* amorphous form of InGaZnO₄, O atom (bonded to 2 In, 1 Ga and 1 Zn; 3.68 Å from the defect) at an O vacancy (charge +2; the missing O was bonded to 1 Ga and 3 Zn; nearest metals Zn at 2.1 Å, Zn at 2.1 Å, Ga at 2.1 Å, Zn at 2.3 Å and Ga at 3.1 Å): r2SCAN (remark: not checked against measurements; a learned potential made the glass; without the cell's charged background, about 0.2 eV higher per unit of positive charge; with the core hole its sign may differ) initial-state O 1s core-level binding energy shift relative to the O average in the defect-free film 0.97 eV, initial-state O 1s core-level binding energy shift relative to the same atom in the defect-free structure 0.29 eV
* a-InGaZnO (In:Ga:Zn = 1:1:4), O atom (bonded to 2 In and 2 Zn; 2.76 Å from the defect) at interstitial H (charge +1; as a hydroxyl; nearest metals Ga at 2.5 Å, Zn at 2.5 Å, Zn at 2.6 Å, Zn at 2.7 Å and In at 2.8 Å): r2SCAN (remark: not checked against measurements; a learned potential made the glass; without the cell's charged background, about 0.2 eV higher per unit of positive charge; with the core hole its sign may differ) initial-state O 1s core-level binding energy shift relative to the O average in the defect-free film 0.03 eV, initial-state O 1s core-level binding energy shift relative to the same atom in the defect-free structure 0.07 eV
* amorphous indium gallium oxide with an atomic In:Ga ratio of 1:1, O atom (bonded to 2 In and 1 Ga; 2.80 Å from the defect) at an O vacancy holding one H (charge -1; as H on metal; the missing O was bonded to 1 In and 2 Ga; nearest metals Ga at 1.9 Å, Ga at 2.1 Å, In at 2.2 Å, In at 3.5 Å and Ga at 3.7 Å): r2SCAN (remark: not checked against measurements; a learned potential made the glass; metals trap two of the electrons, and in HSE06 such forms are almost never as stable as charge +1; without the cell's charged background, about 0.2 eV higher per unit of positive charge; with the core hole its sign may differ) initial-state O 1s core-level binding energy shift relative to the O average in the defect-free film -0.27 eV, initial-state O 1s core-level binding energy shift relative to the same atom in the defect-free structure -0.12 eV
* a-InGaZnO (In:Ga:Zn = 1:3:2), O atom (bonded to 1 In, 2 Ga and 1 Zn; to 2 Ga and 1 Zn without the defect; 3.89 Å from the defect) at an O vacancy (charge +2; the missing O was bonded to 3 Ga; nearest metals Ga at 2.3 Å, Ga at 2.6 Å, Ga at 2.8 Å, Ga at 2.8 Å and Zn at 2.9 Å): r2SCAN (remark: not checked against measurements; a learned potential made the glass; without the cell's charged background, about 0.2 eV higher per unit of positive charge; with the core hole its sign may differ) initial-state O 1s core-level binding energy shift relative to the O average in the defect-free film 0.50 eV, initial-state O 1s core-level binding energy shift relative to the same atom in the defect-free structure 0.21 eV
* a-InGaZnO (In:Ga:Zn = 5:1:3), O atom (bonded to 1 In, 1 Ga and 1 Zn; 2.71 Å from the defect) at interstitial H (charge -1; as H on metal; nearest metals Zn at 1.7 Å, In at 1.8 Å, Zn at 2.6 Å, Zn at 3.1 Å and Ga at 3.2 Å): r2SCAN (remark: not checked against measurements; a learned potential made the glass; usually not the lowest form at this charge; without the cell's charged background, about 0.2 eV higher per unit of positive charge; with the core hole its sign may differ) initial-state O 1s core-level binding energy shift relative to the O average in the defect-free film -0.14 eV, initial-state O 1s core-level binding energy shift relative to the same atom in the defect-free structure -0.01 eV
* amorphous gallium zinc oxide with an atomic Ga:Zn ratio of 2:1, O atom (bonded to 3 Ga; to 2 Ga without the defect; 3.22 Å from the defect) at interstitial H (charge -1; as H on metal; nearest metals Ga at 1.7 Å, Ga at 1.8 Å, Ga at 3.2 Å, Ga at 3.3 Å and Ga at 3.6 Å): r2SCAN (remark: not checked against measurements; a learned potential made the glass; usually not the lowest form at this charge; includes a lasting rearrangement of the glass; without the cell's charged background, about 0.2 eV higher per unit of positive charge; with the core hole its sign may differ) initial-state O 1s core-level binding energy shift relative to the O average in the defect-free film -0.16 eV, initial-state O 1s core-level binding energy shift relative to the same atom in the defect-free structure 0.09 eV
* amorphous In-Zn oxide (In:Zn = 1:3), O atom (bonded to 1 In and 3 Zn; 3.77 Å from the defect) at an O vacancy holding one H (charge -1; as H on metal; the missing O was bonded to 1 In and 3 Zn; nearest metals Zn at 1.5 Å, Zn at 1.8 Å, In at 2.0 Å, Zn at 2.5 Å and Zn at 3.1 Å): r2SCAN (remark: not checked against measurements; a learned potential made the glass; it may ionize in a larger cell; metals trap two of the electrons, and in HSE06 such forms are almost never as stable as charge +1; without the cell's charged background, about 0.2 eV higher per unit of positive charge; with the core hole its sign may differ) initial-state O 1s core-level binding energy shift relative to the O average in the defect-free film -0.16 eV, initial-state O 1s core-level binding energy shift relative to the same atom in the defect-free structure -0.15 eV
* a-InGaZnO (In:Ga:Zn = 2:1:3), O atom (bonded to 1 In and 2 Zn; to 2 In and 2 Zn without the defect; 2.00 Å from the defect) at interstitial H (charge -1; as a hydroxyl; nearest metals In at 2.5 Å, Zn at 2.7 Å, In at 2.8 Å, In at 2.8 Å and In at 3.1 Å): r2SCAN (remark: not checked against measurements; a learned potential made the glass; it may ionize in a larger cell; metals trap two of the electrons, and in HSE06 such forms are almost never as stable as charge +1; includes a lasting rearrangement of the glass; without the cell's charged background, about 0.2 eV higher per unit of positive charge; with the core hole its sign may differ) initial-state O 1s core-level binding energy shift relative to the O average in the defect-free film -0.48 eV, initial-state O 1s core-level binding energy shift relative to the same atom in the defect-free structure -0.03 eV
* a-InGaZnO (In:Ga:Zn = 3:2:1), O atom (bonded to 3 In and 1 Zn; 3.70 Å from the defect) at interstitial H (charge -1; as H on metal; nearest metals Ga at 1.6 Å, In at 2.5 Å, In at 2.7 Å, Ga at 3.2 Å and Ga at 3.3 Å): r2SCAN (remark: not checked against measurements; a learned potential made the glass; usually not the lowest form at this charge; includes a lasting rearrangement of the glass; without the cell's charged background, about 0.2 eV higher per unit of positive charge; with the core hole its sign may differ) initial-state O 1s core-level binding energy shift relative to the O average in the defect-free film 0.44 eV, initial-state O 1s core-level binding energy shift relative to the same atom in the defect-free structure 0.24 eV
* a-InGaZnO (In:Ga:Zn = 1:2:1), O atom (bonded to 2 Ga and 1 Zn; 2.41 Å from the defect) at an O vacancy holding two H (charge +2; as one H on metal and a hydroxyl; the missing O was bonded to 1 In, 2 Ga and 1 Zn; nearest metals Ga at 1.7 Å, Ga at 2.2 Å, In at 2.4 Å, Zn at 2.5 Å and Zn at 3.6 Å): r2SCAN (remark: not checked against measurements; a learned potential made the glass; without the cell's charged background, about 0.2 eV higher per unit of positive charge; with the core hole its sign may differ) initial-state O 1s core-level binding energy shift relative to the O average in the defect-free film -0.21 eV, initial-state O 1s core-level binding energy shift relative to the same atom in the defect-free structure 0.73 eV
* a-InGaZnO (In:Ga:Zn = 2:1:1), O atom (neighbours Ga at 1.85 Å (which has 4 O), Zn at 1.99 Å (4 O), In at 2.07 Å (4 O); 2.1 Å from the defect) at an O vacancy (charge +2; the missing O was bonded to 2 In and 1 Zn; nearest metals In at 2.5 Å, In at 2.5 Å, Zn at 2.6 Å, Ga at 2.7 Å and Ga at 3.4 Å): r2SCAN (remark: not checked against measurements; a learned potential made the glass; without the cell's charged background, about 0.2 eV higher per unit of positive charge; with the core hole its sign may differ) initial-state O 1s core-level binding energy shift relative to the O average in the defect-free film 0.67 eV, initial-state O 1s core-level binding energy shift relative to the same atom in the defect-free structure 0.84 eV
* amorphous Ga-Zn oxide (Ga:Zn = 1:1), O atom (bonded to 2 Ga and 1 Zn; 2.65 Å from the defect) at an O vacancy (charge 0; the missing O was bonded to 1 Ga and 2 Zn; nearest metals Ga at 1.4 Å, Zn at 1.6 Å, Zn at 2.2 Å, Ga at 3.1 Å and Ga at 3.5 Å): r2SCAN (remark: not checked against measurements; a learned potential made the glass; with the core hole its sign may differ) initial-state O 1s core-level binding energy shift relative to the O average in the defect-free film -0.72 eV, initial-state O 1s core-level binding energy shift relative to the same atom in the defect-free structure 0.03 eV